Simulation summary

Crystal & Symmetry & System & Functional & Result \\
\hline
Dy2O3 & Ia-3 & interstitial C & r2SCAN with HSE06 band edges & ZPL energy for hole capture by the +1 charge state 3.11 eV; Franck-Condon shift d$_{FC}$ for capture of a hole by a center of charge +1 1.35 eV; average phonon energy for hole capture in charge state +1 74 meV; lower-bound estimate of the Huang–Rhys parameter S for hole trapping in charge state +1 18.3; classical barrier for nonradiative hole capture in charge state +1 0.57 eV; vertical emission energy for radiative hole capture by the +1 state 1.76 eV \\
Au$_4$HfZr & P4/mmm & (100) surface, outermost layer HfAu$_2$, subsurface ZrAu$_2$ & DFT (r2SCAN) & electron work function 4.24 eV \\
BeCdSn2P4 & I-4, No. 82 & point defect V_{Be}⁰, Be-rich growth conditions & DFT (r2SCAN) & defect formation energy 3.12 eV \\
Gd$_6$MoO$_{12}$ & R$\bar{3}$ & (21$\bar{3}$4) surface, outermost layer GdO$_2$, subsurface Gd$_4$MoO$_8$, from the bulk band edges & hybrid DFT (HSE06) & electron affinity χ 2.60 eV \\